DFT results

With r²SCAN, we obtain for Pb4Os6O19 in I23 a net moment of 0.00 μB/atom.